DFT results

BaAgCuO2 in No. 15 by r2SCAN0 -> calculated energy band gap 4.02 eV
AlCo in No. 123 by DFT (PBE) -> electronic density of states near the Fermi level (within about 0.4 eV) 0.399 states/eV per atom
LuScNi2Sb2 in No. 160, neutral Va_Lu, 24-atom supercell by DFT (PBE) -> calculated largest energy gap near the Fermi level 0.287 eV, calculated E_gap (HOMO-LUMO) 0.000 eV
CdSbS2Br in C2/m, (010) surface, 5.9 Å film by MACE-MPA-0+D3(BJ) (machine-learned potential) -> γ_surf 0.64 J/m²
TaMo2S5Se in No. 8, nanosheet, 2 monolayers by PBE+D3(BJ) (remark: doubtful) -> work function φ 5.85 eV
TaVO5 in No. 11, (0 1 0) surface plane, t_film = 7.4 Å by DFT (PBEsol) -> mean nearest-neighbor separation 1.773 Å, height difference between the highest and lowest nuclei in the film 6.299 Å, minimum distance between any two atoms 1.607 Å
BaCl2, (110)-oriented slab, thickness ≈ 10 Å, Pb substituted for the outermost Ba by DFT (PBE) -> IP 6.81 eV
In2Te2S in Cm by PET-OMAD-S (machine-learned potential) -> ΔHf -0.33 eV per atom
Al4Hf2C5 in No. 166 by DFT (PBEsol) -> electronic density of states near the Fermi level (within about 0.4 eV) 0.151 states/eV per atom
W2Ag in Fmmm by r2SCAN meta-GGA -> calculated energy band gap 0.00 eV
rhodochrosite (MnCO3) in R-3c by DFT (PBE) -> calculated largest energy gap near the Fermi level 2.426 eV, calculated E_gap (HOMO-LUMO) 2.426 eV
HfGeSi4N8 in No. 82 by DFT-LDA (remark: doubtful: it includes the strain energy of another functional's geometry) -> ΔHf -1.14 eV per atom
rhombohedral LaOF in No. 166, (0001) surface plane, t_film = 20.1 Å by r2SCAN meta-GGA -> calculated direct band gap 4.498 eV
WMoS3Te in No. 156, neutral Va_Te (next to 3 Mo), 36-atom supercell by PBE+D3(BJ) -> average displacement of first-nearest-neighbor atoms away from the defect site -0.039 Å, max. displacement of host atoms 0.052 Å
CsCl-type RuAl, (1 1 0) surface plane, t_film = 6.3 Å by DFT (PBE) -> work function φ 4.88 eV
NiAgIn in No. 156 by r2SCAN meta-GGA -> electronic density of states near the Fermi level (within about 0.2 eV) 0.467 states/eV per atom
cubic BAs, (1 1 0) surface plane, t_film = 10.1 Å by DFT (PBE) -> IP 5.05 eV
MgAl2S4 in R-3m by r2SCAN+D4 -> electron effective mass m* 0.47 m0
NbSi3C4 in No. 156 by DFT (PBE) -> unit-cell parameter a 3.145 Å, unit-cell edge length c 10.67 Å
ReNCl4 in I4, O substituting for N, 1 in 4 by DFT (PBEsol) (remark: doubtful: the moment doesn't fit the electron count, so bands are partly filled on this k-mesh) -> M_tot per cell 0.853 μB, largest atomic spin magnetic moment 0.538 μB
ZrPtS2Se2 in Pm, sheet, 2 layers by DFT-LDA (remark: doubtful) -> electron affinity (EA) 5.21 eV
NiO in No. 225, (0 0 1) surface plane, t_film = 8.2 Å by DFT (PBE) (remark: doubtful) -> electronic density of states near the Fermi level (within about 0.2 eV) 0.965 states/eV per atom
La2PbSnO6 in No. 148, neutral Va_O, 30-atom supercell by DFT (PBE) -> max. displacement of host atoms 0.403 Å
CaBAs in No. 12 by r2SCAN meta-GGA -> minimum distance between any two atoms 1.556 Å